Relaxed structures from a DFT study of the Pd adatom on Si-terminated MnP-type PdSi(100)

They can include metastable forms and reference structures, such as a clean host or a free molecule. Learned potentials proposed many of the starting structures, and made any amorphous part.

A slab (Pd49Si42), relaxed in r2SCAN with the first 42 atoms held:
91
Lattice="10.3501 -6.1305 0 10.3501 6.1305 0 0 0 24" pbc="T T F"
Pd 7.763 -4.237 6.533
Pd 11.213 -4.237 6.533
Pd 6.038 -1.894 6.5
Pd 9.488 -1.894 6.5
Pd 12.938 -1.894 6.5
Pd 16.388 -1.894 6.5
Pd 4.313 1.894 6.533
Pd 7.763 1.894 6.533
Pd 11.213 1.894 6.533
Pd 14.663 1.894 6.533
Pd 9.488 4.237 6.5
Pd 12.938 4.237 6.5
Si 0.862 -0.443 7.499
Si 4.313 -0.443 7.499
Si 7.763 -0.443 7.499
Si 11.213 -0.443 7.499
Si 14.663 -0.443 7.499
Si 18.113 -0.443 7.499
Si 6.038 -3.508 8.326
Si 9.488 -3.508 8.326
Si 12.938 -3.508 8.326
Si 6.038 2.622 8.326
Si 9.488 2.622 8.326
Si 12.938 2.622 8.326
Pd 11.213 -4.959 9.325
Pd 2.587 -1.171 9.292
Pd 6.038 -1.171 9.292
Pd 9.488 -1.171 9.292
Pd 12.938 -1.171 9.292
Pd 16.388 -1.171 9.292
Pd 4.313 1.171 9.325
Pd 7.763 1.171 9.325
Pd 11.213 1.171 9.325
Pd 14.663 1.171 9.325
Pd 18.113 1.171 9.325
Pd 9.488 4.959 9.292
Si 7.763 -2.622 10.29
Si 11.213 -2.622 10.29
Si 14.663 -2.622 10.29
Si 7.763 3.508 10.29
Si 11.213 3.508 10.29
Si 14.663 3.508 10.29
Si 2.575 0.415 11.164
Si 6.017 0.424 11.162
Si 9.508 0.423 11.159
Si 12.954 0.426 11.156
Si 16.398 0.432 11.153
Si 19.819 0.413 11.162
Pd 7.76 -4.231 12.108
Pd 11.202 -4.233 12.076
Pd 5.997 -1.909 12.067
Pd 9.53 -1.914 12.068
Pd 12.92 -1.922 12.079
Pd 16.436 -1.933 12.054
Pd 4.29 1.879 12.124
Pd 7.764 1.873 12.08
Pd 11.239 1.869 12.132
Pd 14.655 1.92 12.09
Pd 9.449 4.183 12.062
Pd 12.954 4.22 12.1
Si 7.763 -0.413 13.018
Si 14.754 -0.383 13.034
Si 0.793 -0.431 13.052
Si 4.303 -0.47 13.183
Si 11.246 -0.485 13.152
Si 18.13 -0.467 13.18
Si 9.488 -3.467 14.01
Si 12.847 -3.537 13.964
Si 6.041 -3.439 14.011
Si 9.536 2.54 13.969
Si 5.986 2.589 13.967
Si 12.995 2.624 14.062
Pd 11.111 -4.933 14.795
Pd 13.319 -1.107 14.806
Pd 14.758 1.251 14.801
Pd 2.28 -1.215 14.889
Pd 6.3 -1.153 14.875
Pd 16.348 -1.194 14.856
Pd 9.254 -1.149 14.852
Pd 11.274 1.089 14.938
Pd 4.241 1.183 14.929
Pd 18.105 1.221 14.872
Pd 7.742 1.296 14.851
Pd 9.561 4.874 14.87
Si 7.764 3.532 15.714
Si 7.786 -2.744 15.89
Si 14.855 -2.699 15.947
Si 11.147 3.325 15.869
Si 11.268 -1.225 15.98
Si 4.287 -1.024 15.983
Pd 12.583 -3.169 16.359

A slab (Pd49Si42), relaxed in r2SCAN with the first 42 atoms held:
91
Lattice="10.3501 -6.1305 0 10.3501 6.1305 0 0 0 24" pbc="T T F"
Pd 7.763 -4.237 6.533
Pd 11.213 -4.237 6.533
Pd 6.038 -1.894 6.5
Pd 9.488 -1.894 6.5
Pd 12.938 -1.894 6.5
Pd 16.388 -1.894 6.5
Pd 4.313 1.894 6.533
Pd 7.763 1.894 6.533
Pd 11.213 1.894 6.533
Pd 14.663 1.894 6.533
Pd 9.488 4.237 6.5
Pd 12.938 4.237 6.5
Si 0.862 -0.443 7.499
Si 4.313 -0.443 7.499
Si 7.763 -0.443 7.499
Si 11.213 -0.443 7.499
Si 14.663 -0.443 7.499
Si 18.113 -0.443 7.499
Si 6.038 -3.508 8.326
Si 9.488 -3.508 8.326
Si 12.938 -3.508 8.326
Si 6.038 2.622 8.326
Si 9.488 2.622 8.326
Si 12.938 2.622 8.326
Pd 11.213 -4.959 9.325
Pd 2.587 -1.171 9.292
Pd 6.038 -1.171 9.292
Pd 9.488 -1.171 9.292
Pd 12.938 -1.171 9.292
Pd 16.388 -1.171 9.292
Pd 4.313 1.171 9.325
Pd 7.763 1.171 9.325
Pd 11.213 1.171 9.325
Pd 14.663 1.171 9.325
Pd 18.113 1.171 9.325
Pd 9.488 4.959 9.292
Si 7.763 -2.622 10.29
Si 11.213 -2.622 10.29
Si 14.663 -2.622 10.29
Si 7.763 3.508 10.29
Si 11.213 3.508 10.29
Si 14.663 3.508 10.29
Si 6.045 0.445 11.148
Si 2.606 0.399 11.187
Si 9.505 0.442 11.155
Si 12.942 0.406 11.178
Si 16.337 0.414 11.156
Si 19.829 0.413 11.166
Pd 6.05 -1.892 12.017
Pd 9.495 -1.916 12
Pd 9.47 4.206 12.043
Pd 7.729 -4.252 12.08
Pd 11.223 -4.249 12.1
Pd 12.96 -1.928 12.106
Pd 16.311 -1.883 12.101
Pd 4.317 1.858 12.138
Pd 7.764 1.912 12.086
Pd 11.239 1.912 12.083
Pd 14.633 1.886 12.105
Pd 12.952 4.244 12.165
Si 7.814 -0.405 13.071
Si 11.221 -0.437 13.142
Si 18.055 -0.433 13.139
Si 11.184 5.632 13.111
Si 4.422 -0.519 13.198
Si 14.55 -0.437 13.331
Si 6.045 -3.446 13.843
Si 12.9 -3.676 13.926
Si 9.394 -3.491 13.874
Si 6.039 2.635 13.987
Si 12.881 2.628 14.022
Si 9.562 2.682 13.987
Pd 10.976 -5.045 14.848
Pd 9.506 -1.093 14.767
Pd 11.197 1.231 14.826
Pd 7.819 1.307 14.841
Pd 9.315 4.966 14.766
Pd 12.727 -1.371 14.898
Pd 6.532 -1.251 14.93
Pd 16.387 -1.156 14.904
Pd 4.422 1.111 14.938
Pd 18.021 1.286 14.91
Pd 14.722 1.371 14.92
Pd 3.832 -1.863 15.173
Si 14.706 -2.59 15.805
Si 2.439 -0.083 15.826
Si 7.748 3.495 15.755
Si 10.624 -2.841 16.051
Si 8.18 -2.717 16.085
Si 5.862 -3.323 16.307
Pd 12.777 -3.786 16.409

A slab (Pd49Si42), relaxed in r2SCAN with the first 42 atoms held:
91
Lattice="10.3501 -6.1305 0 10.3501 6.1305 0 0 0 24" pbc="T T F"
Pd 7.763 -4.237 6.533
Pd 11.213 -4.237 6.533
Pd 6.038 -1.894 6.5
Pd 9.488 -1.894 6.5
Pd 12.938 -1.894 6.5
Pd 16.388 -1.894 6.5
Pd 4.313 1.894 6.533
Pd 7.763 1.894 6.533
Pd 11.213 1.894 6.533
Pd 14.663 1.894 6.533
Pd 9.488 4.237 6.5
Pd 12.938 4.237 6.5
Si 0.862 -0.443 7.499
Si 4.313 -0.443 7.499
Si 7.763 -0.443 7.499
Si 11.213 -0.443 7.499
Si 14.663 -0.443 7.499
Si 18.113 -0.443 7.499
Si 6.038 -3.508 8.326
Si 9.488 -3.508 8.326
Si 12.938 -3.508 8.326
Si 6.038 2.622 8.326
Si 9.488 2.622 8.326
Si 12.938 2.622 8.326
Pd 11.213 -4.959 9.325
Pd 2.587 -1.171 9.292
Pd 6.038 -1.171 9.292
Pd 9.488 -1.171 9.292
Pd 12.938 -1.171 9.292
Pd 16.388 -1.171 9.292
Pd 4.313 1.171 9.325
Pd 7.763 1.171 9.325
Pd 11.213 1.171 9.325
Pd 14.663 1.171 9.325
Pd 18.113 1.171 9.325
Pd 9.488 4.959 9.292
Si 7.763 -2.622 10.29
Si 11.213 -2.622 10.29
Si 14.663 -2.622 10.29
Si 7.763 3.508 10.29
Si 11.213 3.508 10.29
Si 14.663 3.508 10.29
Si 12.944 0.44 11.146
Si 2.594 0.43 11.164
Si 6.037 0.398 11.173
Si 9.462 0.426 11.15
Si 16.409 0.407 11.162
Si 19.823 0.42 11.171
Pd 12.974 -1.922 12
Pd 7.738 -4.249 12.096
Pd 11.203 -4.224 12.069
Pd 6.054 -1.923 12.099
Pd 9.438 -1.915 12.095
Pd 16.409 -1.915 12.109
Pd 4.338 1.889 12.094
Pd 7.753 1.86 12.105
Pd 11.197 1.914 12.098
Pd 14.683 1.865 12.11
Pd 9.452 4.215 12.071
Pd 12.964 4.22 12.054
Si 11.178 -0.41 12.968
Si 0.864 -0.455 13.127
Si 14.674 -0.469 13.146
Si 4.312 -0.416 13.143
Si 7.771 -0.494 13.235
Si 18.124 -0.416 13.175
Si 12.854 -3.513 13.917
Si 12.974 2.634 13.927
Si 6.071 -3.538 14.032
Si 9.657 -3.447 14.026
Si 6.008 2.604 14.026
Si 9.481 2.61 13.969
Pd 12.732 -1.206 14.62
Pd 11.25 -4.981 14.825
Pd 2.631 -1.218 14.878
Pd 5.969 -1.179 14.888
Pd 9.777 -1.172 14.928
Pd 16.398 -1.162 14.905
Pd 7.748 1.238 14.881
Pd 14.656 1.22 14.888
Pd 4.215 1.313 14.886
Pd 11.272 1.252 14.875
Pd 18.248 1.337 14.872
Pd 9.477 4.931 14.882
Si 7.869 -2.455 15.672
Si 14.581 -2.56 15.771
Si 7.773 3.496 15.78
Si 11.226 3.517 15.775
Si 14.651 3.453 15.807
Si 11.605 -0.375 16.586
Pd 13.987 -0.615 16.867

A slab (Pd49Si42), relaxed in r2SCAN with the first 42 atoms held:
91
Lattice="10.3501 -6.1305 0 10.3501 6.1305 0 0 0 24" pbc="T T F"
Pd 7.763 -4.237 6.533
Pd 11.213 -4.237 6.533
Pd 6.038 -1.894 6.5
Pd 9.488 -1.894 6.5
Pd 12.938 -1.894 6.5
Pd 16.388 -1.894 6.5
Pd 4.313 1.894 6.533
Pd 7.763 1.894 6.533
Pd 11.213 1.894 6.533
Pd 14.663 1.894 6.533
Pd 9.488 4.237 6.5
Pd 12.938 4.237 6.5
Si 0.862 -0.443 7.499
Si 4.313 -0.443 7.499
Si 7.763 -0.443 7.499
Si 11.213 -0.443 7.499
Si 14.663 -0.443 7.499
Si 18.113 -0.443 7.499
Si 6.038 -3.508 8.326
Si 9.488 -3.508 8.326
Si 12.938 -3.508 8.326
Si 6.038 2.622 8.326
Si 9.488 2.622 8.326
Si 12.938 2.622 8.326
Pd 11.213 -4.959 9.325
Pd 2.587 -1.171 9.292
Pd 6.038 -1.171 9.292
Pd 9.488 -1.171 9.292
Pd 12.938 -1.171 9.292
Pd 16.388 -1.171 9.292
Pd 4.313 1.171 9.325
Pd 7.763 1.171 9.325
Pd 11.213 1.171 9.325
Pd 14.663 1.171 9.325
Pd 18.113 1.171 9.325
Pd 9.488 4.959 9.292
Si 7.763 -2.622 10.29
Si 11.213 -2.622 10.29
Si 14.663 -2.622 10.29
Si 7.763 3.508 10.29
Si 11.213 3.508 10.29
Si 14.663 3.508 10.29
Si 6.027 0.443 11.138
Si 2.61 0.404 11.17
Si 9.465 0.418 11.152
Si 12.927 0.438 11.155
Si 16.393 0.398 11.169
Si 19.851 0.427 11.153
Pd 6.051 -1.929 11.986
Pd 7.776 -4.265 12.111
Pd 11.25 -4.217 12.094
Pd 9.481 -1.935 12.103
Pd 12.95 -1.892 12.08
Pd 16.391 -1.93 12.078
Pd 4.3 1.882 12.117
Pd 7.764 1.897 12.089
Pd 11.171 1.89 12.108
Pd 14.658 1.903 12.082
Pd 9.425 4.215 12.085
Pd 12.938 4.214 12.16
Si 0.833 -0.443 12.978
Si 7.717 -0.371 13.027
Si 4.388 -0.475 13.139
Si 11.182 -0.503 13.099
Si 14.707 -0.359 13.086
Si 18.05 -0.464 13.212
Si 9.534 -3.601 13.949
Si 6.092 -3.465 13.897
Si 12.833 2.413 13.92
Si 12.918 -3.438 14.041
Si 5.925 2.578 14.017
Si 9.585 2.633 14.059
Pd 6.197 -1.107 14.75
Pd 11.352 -5.025 14.787
Pd 9.536 4.95 14.832
Pd 16.215 -1.19 14.883
Pd 9.089 -1.052 14.863
Pd 13.178 -1.141 14.865
Pd 11.159 0.991 14.861
Pd 4.188 1.15 14.909
Pd 18.096 1.252 14.911
Pd 7.756 1.383 14.866
Pd 14.726 1.363 14.892
Pd 3.547 -1.909 15.002
Si 11.816 5.031 15.544
Si 7.712 3.645 15.664
Si 14.641 -2.752 15.902
Si 7.622 -2.64 16.03
Si 11.165 -1.249 15.994
Pd 9.883 -3.211 16.283
Si 5.345 -3.047 16.318

A slab (Pd49Si42), relaxed in r2SCAN with the first 42 atoms held:
91
Lattice="10.3501 -6.1305 0 10.3501 6.1305 0 0 0 24" pbc="T T F"
Pd 7.763 -4.237 6.533
Pd 11.213 -4.237 6.533
Pd 6.038 -1.894 6.5
Pd 9.488 -1.894 6.5
Pd 12.938 -1.894 6.5
Pd 16.388 -1.894 6.5
Pd 4.313 1.894 6.533
Pd 7.763 1.894 6.533
Pd 11.213 1.894 6.533
Pd 14.663 1.894 6.533
Pd 9.488 4.237 6.5
Pd 12.938 4.237 6.5
Si 0.862 -0.443 7.499
Si 4.313 -0.443 7.499
Si 7.763 -0.443 7.499
Si 11.213 -0.443 7.499
Si 14.663 -0.443 7.499
Si 18.113 -0.443 7.499
Si 6.038 -3.508 8.326
Si 9.488 -3.508 8.326
Si 12.938 -3.508 8.326
Si 6.038 2.622 8.326
Si 9.488 2.622 8.326
Si 12.938 2.622 8.326
Pd 11.213 -4.959 9.325
Pd 2.587 -1.171 9.292
Pd 6.038 -1.171 9.292
Pd 9.488 -1.171 9.292
Pd 12.938 -1.171 9.292
Pd 16.388 -1.171 9.292
Pd 4.313 1.171 9.325
Pd 7.763 1.171 9.325
Pd 11.213 1.171 9.325
Pd 14.663 1.171 9.325
Pd 18.113 1.171 9.325
Pd 9.488 4.959 9.292
Si 7.763 -2.622 10.29
Si 11.213 -2.622 10.29
Si 14.663 -2.622 10.29
Si 7.763 3.508 10.29
Si 11.213 3.508 10.29
Si 14.663 3.508 10.29
Si 2.596 0.412 11.165
Si 6.045 0.42 11.159
Si 9.495 0.403 11.179
Si 12.929 0.438 11.155
Si 16.396 0.414 11.17
Si 19.827 0.41 11.169
Pd 12.921 -1.906 11.999
Pd 7.759 -4.262 12.104
Pd 11.201 -4.242 12.085
Pd 6.058 -1.909 12.081
Pd 9.5 -1.936 12.082
Pd 16.407 -1.914 12.115
Pd 4.329 1.901 12.084
Pd 7.774 1.872 12.082
Pd 11.201 1.885 12.08
Pd 14.673 1.894 12.083
Pd 9.453 4.221 12.096
Pd 12.954 4.209 12.071
Si 0.885 -0.455 13.103
Si 4.329 -0.424 13.136
Si 14.642 -0.414 13.091
Si 11.224 -0.47 13.209
Si 18.07 -0.451 13.24
Si 7.762 -0.423 13.151
Si 12.961 -3.445 13.859
Si 6.084 -3.503 13.997
Si 9.607 -3.528 14.001
Si 5.928 2.585 14.019
Si 9.493 2.613 13.988
Si 12.956 2.604 13.969
Pd 11.403 -4.953 14.835
Pd 9.381 -1.081 14.766
Pd 13.028 -1.125 14.79
Pd 2.648 -1.223 14.88
Pd 16.195 -1.219 14.911
Pd 6.024 -1.15 14.878
Pd 4.19 1.239 14.905
Pd 7.724 1.337 14.876
Pd 11.221 1.283 14.867
Pd 14.691 1.288 14.871
Pd 18.182 1.291 14.89
Pd 9.549 4.976 14.867
Si 7.73 3.645 15.687
Si 7.722 -2.514 15.831
Si 11.257 3.526 15.778
Si 14.698 3.502 15.815
Si 14.544 -2.666 15.96
Si 12.211 -3.052 16.232
Pd 9.837 -3.369 16.41

A slab (Pd49Si42), relaxed in r2SCAN with the first 42 atoms held:
91
Lattice="10.3501 -6.1305 0 10.3501 6.1305 0 0 0 24" pbc="T T F"
Pd 7.763 -4.237 6.533
Pd 11.213 -4.237 6.533
Pd 6.038 -1.894 6.5
Pd 9.488 -1.894 6.5
Pd 12.938 -1.894 6.5
Pd 16.388 -1.894 6.5
Pd 4.313 1.894 6.533
Pd 7.763 1.894 6.533
Pd 11.213 1.894 6.533
Pd 14.663 1.894 6.533
Pd 9.488 4.237 6.5
Pd 12.938 4.237 6.5
Si 0.862 -0.443 7.499
Si 4.313 -0.443 7.499
Si 7.763 -0.443 7.499
Si 11.213 -0.443 7.499
Si 14.663 -0.443 7.499
Si 18.113 -0.443 7.499
Si 6.038 -3.508 8.326
Si 9.488 -3.508 8.326
Si 12.938 -3.508 8.326
Si 6.038 2.622 8.326
Si 9.488 2.622 8.326
Si 12.938 2.622 8.326
Pd 11.213 -4.959 9.325
Pd 2.587 -1.171 9.292
Pd 6.038 -1.171 9.292
Pd 9.488 -1.171 9.292
Pd 12.938 -1.171 9.292
Pd 16.388 -1.171 9.292
Pd 4.313 1.171 9.325
Pd 7.763 1.171 9.325
Pd 11.213 1.171 9.325
Pd 14.663 1.171 9.325
Pd 18.113 1.171 9.325
Pd 9.488 4.959 9.292
Si 7.763 -2.622 10.29
Si 11.213 -2.622 10.29
Si 14.663 -2.622 10.29
Si 7.763 3.508 10.29
Si 11.213 3.508 10.29
Si 14.663 3.508 10.29
Si 2.59 0.406 11.168
Si 6.037 0.406 11.164
Si 9.492 0.43 11.166
Si 12.956 0.416 11.17
Si 16.393 0.416 11.172
Si 19.83 0.407 11.169
Pd 6.038 -1.937 12.031
Pd 16.356 -1.928 12.039
Pd 11.221 -4.269 12.069
Pd 7.782 -4.237 12.108
Pd 9.474 -1.891 12.102
Pd 13.009 -1.888 12.106
Pd 4.3 1.862 12.11
Pd 7.758 1.893 12.088
Pd 11.229 1.908 12.092
Pd 14.662 1.884 12.094
Pd 9.453 4.205 12.08
Pd 12.981 4.217 12.09
Si 18.046 -0.452 13.145
Si 7.733 -0.408 13.1
Si 11.244 -0.362 13.078
Si 11.188 5.632 13.1
Si 4.394 -0.472 13.172
Si 14.682 -0.404 13.156
Si 6.019 2.677 13.948
Si 12.989 -3.968 13.989
Si 9.316 -3.549 14.05
Si 6.124 -3.446 13.961
Si 9.41 2.615 13.994
Si 12.993 2.627 14.015
Pd 11.326 -2.403 14.298
Pd 11.027 -5.113 14.833
Pd 2.625 -1.169 14.868
Pd 6.169 -1.159 14.902
Pd 16.315 -1.162 14.891
Pd 18.044 1.177 14.949
Pd 7.671 1.304 14.892
Pd 11.203 1.294 14.868
Pd 14.784 1.382 14.899
Pd 9.341 4.902 14.901
Pd 4.482 1.18 14.961
Pd 9.082 -1.083 15.076
Pd 13.415 -0.921 15.226
Si 11.178 3.61 15.707
Si 4.408 -2.519 15.778
Si 7.636 3.503 15.845
Si 14.736 -2.724 15.905
Si 7.65 -2.756 15.992
Si 11.221 -0.768 16.085

A slab (Pd49Si42), relaxed in r2SCAN with the first 42 atoms held:
91
Lattice="10.3501 -6.1305 0 10.3501 6.1305 0 0 0 24" pbc="T T F"
Pd 7.763 -4.237 6.533
Pd 11.213 -4.237 6.533
Pd 6.038 -1.894 6.5
Pd 9.488 -1.894 6.5
Pd 12.938 -1.894 6.5
Pd 16.388 -1.894 6.5
Pd 4.313 1.894 6.533
Pd 7.763 1.894 6.533
Pd 11.213 1.894 6.533
Pd 14.663 1.894 6.533
Pd 9.488 4.237 6.5
Pd 12.938 4.237 6.5
Si 0.862 -0.443 7.499
Si 4.313 -0.443 7.499
Si 7.763 -0.443 7.499
Si 11.213 -0.443 7.499
Si 14.663 -0.443 7.499
Si 18.113 -0.443 7.499
Si 6.038 -3.508 8.326
Si 9.488 -3.508 8.326
Si 12.938 -3.508 8.326
Si 6.038 2.622 8.326
Si 9.488 2.622 8.326
Si 12.938 2.622 8.326
Pd 11.213 -4.959 9.325
Pd 2.587 -1.171 9.292
Pd 6.038 -1.171 9.292
Pd 9.488 -1.171 9.292
Pd 12.938 -1.171 9.292
Pd 16.388 -1.171 9.292
Pd 4.313 1.171 9.325
Pd 7.763 1.171 9.325
Pd 11.213 1.171 9.325
Pd 14.663 1.171 9.325
Pd 18.113 1.171 9.325
Pd 9.488 4.959 9.292
Si 7.763 -2.622 10.29
Si 11.213 -2.622 10.29
Si 14.663 -2.622 10.29
Si 7.763 3.508 10.29
Si 11.213 3.508 10.29
Si 14.663 3.508 10.29
Si 2.588 0.432 11.158
Si 6.035 0.419 11.161
Si 9.496 0.421 11.171
Si 12.929 0.421 11.171
Si 16.39 0.419 11.161
Si 19.837 0.432 11.159
Pd 6.058 -1.936 12.046
Pd 16.367 -1.935 12.046
Pd 7.762 -4.245 12.087
Pd 11.213 -4.23 12.11
Pd 9.498 -1.918 12.116
Pd 12.927 -1.918 12.115
Pd 4.312 1.885 12.088
Pd 7.769 1.883 12.093
Pd 11.213 1.919 12.088
Pd 14.656 1.884 12.094
Pd 9.448 4.206 12.071
Pd 12.977 4.208 12.072
Si 11.211 5.616 12.969
Si 4.379 -0.41 13.087
Si 7.738 -0.431 13.097
Si 11.212 -0.438 13.102
Si 14.687 -0.431 13.097
Si 18.048 -0.409 13.086
Si 6.074 -3.547 13.945
Si 6.003 2.586 13.943
Si 9.506 2.671 14.017
Si 12.921 2.674 14.016
Si 12.75 -3.45 14.147
Si 9.678 -3.447 14.146
Pd 11.213 -5.251 14.791
Pd 6.033 -1.162 14.837
Pd 16.394 -1.162 14.836
Pd 11.215 1.201 14.783
Pd 2.902 -1.212 14.899
Pd 9.288 -1.076 14.899
Pd 13.135 -1.078 14.895
Pd 4.218 1.302 14.852
Pd 7.761 1.272 14.861
Pd 14.663 1.271 14.861
Pd 18.214 1.302 14.854
Pd 9.179 4.918 14.896
Si 7.698 -2.631 15.775
Si 14.727 -2.63 15.772
Si 7.601 3.431 15.845
Si 14.829 3.43 15.847
Pd 11.212 -2.809 15.95
Si 11.215 4.973 15.994
Si 11.213 -0.525 16.319

A slab (Pd49Si42), relaxed in r2SCAN with the first 42 atoms held:
91
Lattice="10.3501 -6.1305 0 10.3501 6.1305 0 0 0 24" pbc="T T F"
Pd 7.763 -4.237 6.533
Pd 11.213 -4.237 6.533
Pd 6.038 -1.894 6.5
Pd 9.488 -1.894 6.5
Pd 12.938 -1.894 6.5
Pd 16.388 -1.894 6.5
Pd 4.313 1.894 6.533
Pd 7.763 1.894 6.533
Pd 11.213 1.894 6.533
Pd 14.663 1.894 6.533
Pd 9.488 4.237 6.5
Pd 12.938 4.237 6.5
Si 0.862 -0.443 7.499
Si 4.313 -0.443 7.499
Si 7.763 -0.443 7.499
Si 11.213 -0.443 7.499
Si 14.663 -0.443 7.499
Si 18.113 -0.443 7.499
Si 6.038 -3.508 8.326
Si 9.488 -3.508 8.326
Si 12.938 -3.508 8.326
Si 6.038 2.622 8.326
Si 9.488 2.622 8.326
Si 12.938 2.622 8.326
Pd 11.213 -4.959 9.325
Pd 2.587 -1.171 9.292
Pd 6.038 -1.171 9.292
Pd 9.488 -1.171 9.292
Pd 12.938 -1.171 9.292
Pd 16.388 -1.171 9.292
Pd 4.313 1.171 9.325
Pd 7.763 1.171 9.325
Pd 11.213 1.171 9.325
Pd 14.663 1.171 9.325
Pd 18.113 1.171 9.325
Pd 9.488 4.959 9.292
Si 7.763 -2.622 10.29
Si 11.213 -2.622 10.29
Si 14.663 -2.622 10.29
Si 7.763 3.508 10.29
Si 11.213 3.508 10.29
Si 14.663 3.508 10.29
Si 16.398 0.443 11.138
Si 2.574 0.427 11.153
Si 6.033 0.399 11.169
Si 9.496 0.439 11.154
Si 12.959 0.419 11.151
Si 19.814 0.404 11.171
Pd 16.373 -1.929 11.986
Pd 7.774 -4.249 12.117
Pd 11.175 -4.217 12.094
Pd 6.034 -1.929 12.077
Pd 9.475 -1.892 12.08
Pd 12.943 -1.935 12.102
Pd 4.299 1.865 12.11
Pd 7.766 1.904 12.083
Pd 11.252 1.89 12.108
Pd 14.661 1.897 12.089
Pd 12.999 4.215 12.085
Pd 9.485 4.213 12.16
Si 0.891 -0.444 12.979
Si 14.707 -0.371 13.027
Si 11.243 -0.503 13.098
Si 18.037 -0.475 13.139
Si 7.717 -0.358 13.086
Si 4.373 -0.464 13.211
Si 12.889 -3.6 13.949
Si 9.59 2.411 13.921
Si 5.981 2.667 13.898
Si 6.149 -3.553 14.017
Si 9.506 -3.439 14.041
Si 12.84 2.632 14.059
Pd 16.225 -1.106 14.75
Pd 11.072 -5.025 14.787
Pd 2.536 -1.182 14.831
Pd 6.208 -1.19 14.882
Pd 9.244 -1.142 14.866
Pd 13.332 -1.051 14.861
Pd 11.265 0.99 14.861
Pd 18.237 1.148 14.91
Pd 4.326 1.251 14.91
Pd 7.697 1.362 14.893
Pd 14.669 1.382 14.866
Pd 8.525 4.22 15.001
Si 10.604 5.034 15.545
Si 4.362 -2.485 15.662
Si 7.782 -2.754 15.902
Si 14.801 -2.639 16.029
Si 11.257 -1.249 15.994
Pd 12.541 -3.21 16.284
Si 6.727 3.083 16.319

A slab (Pd49Si42), relaxed in r2SCAN with the first 42 atoms held:
91
Lattice="10.3501 -6.1305 0 10.3501 6.1305 0 0 0 24" pbc="T T F"
Pd 7.763 -4.237 6.533
Pd 11.213 -4.237 6.533
Pd 6.038 -1.894 6.5
Pd 9.488 -1.894 6.5
Pd 12.938 -1.894 6.5
Pd 16.388 -1.894 6.5
Pd 4.313 1.894 6.533
Pd 7.763 1.894 6.533
Pd 11.213 1.894 6.533
Pd 14.663 1.894 6.533
Pd 9.488 4.237 6.5
Pd 12.938 4.237 6.5
Si 0.862 -0.443 7.499
Si 4.313 -0.443 7.499
Si 7.763 -0.443 7.499
Si 11.213 -0.443 7.499
Si 14.663 -0.443 7.499
Si 18.113 -0.443 7.499
Si 6.038 -3.508 8.326
Si 9.488 -3.508 8.326
Si 12.938 -3.508 8.326
Si 6.038 2.622 8.326
Si 9.488 2.622 8.326
Si 12.938 2.622 8.326
Pd 11.213 -4.959 9.325
Pd 2.587 -1.171 9.292
Pd 6.038 -1.171 9.292
Pd 9.488 -1.171 9.292
Pd 12.938 -1.171 9.292
Pd 16.388 -1.171 9.292
Pd 4.313 1.171 9.325
Pd 7.763 1.171 9.325
Pd 11.213 1.171 9.325
Pd 14.663 1.171 9.325
Pd 18.113 1.171 9.325
Pd 9.488 4.959 9.292
Si 7.763 -2.622 10.29
Si 11.213 -2.622 10.29
Si 14.663 -2.622 10.29
Si 7.763 3.508 10.29
Si 11.213 3.508 10.29
Si 14.663 3.508 10.29
Si 2.582 0.432 11.162
Si 6.02 0.416 11.164
Si 9.494 0.414 11.169
Si 12.931 0.415 11.169
Si 16.406 0.415 11.164
Si 19.843 0.432 11.162
Pd 7.759 -4.242 12.09
Pd 11.212 -4.225 12.106
Pd 6.038 -1.928 12.065
Pd 9.516 -1.914 12.117
Pd 12.909 -1.914 12.118
Pd 16.387 -1.928 12.065
Pd 4.315 1.888 12.09
Pd 7.763 1.876 12.081
Pd 11.212 1.904 12.083
Pd 14.663 1.876 12.081
Pd 9.437 4.211 12.058
Pd 12.988 4.211 12.058
Si 0.862 -0.498 13.028
Si 4.362 -0.423 13.147
Si 7.748 -0.421 13.086
Si 11.213 -0.42 13.146
Si 14.678 -0.421 13.086
Si 18.063 -0.422 13.147
Si 9.432 2.622 13.944
Si 12.993 2.622 13.944
Si 6.137 -3.514 13.977
Si 5.938 2.615 13.977
Si 9.696 -3.426 14.137
Si 12.73 -3.426 14.138
Pd 11.212 -5.193 14.836
Pd 2.683 -1.222 14.849
Pd 11.213 1.309 14.846
Pd 6.134 -1.156 14.866
Pd 16.291 -1.156 14.865
Pd 9.283 -1.04 14.9
Pd 13.145 -1.04 14.902
Pd 4.171 1.285 14.864
Pd 7.691 1.309 14.86
Pd 14.735 1.309 14.859
Pd 18.255 1.286 14.864
Pd 9.39 4.908 14.85
Si 11.212 3.624 15.702
Si 14.648 -2.652 15.848
Si 4.419 -2.592 15.755
Si 7.779 -2.65 15.848
Si 7.654 3.537 15.757
Pd 11.213 -2.742 15.944
Si 11.214 -0.463 16.329
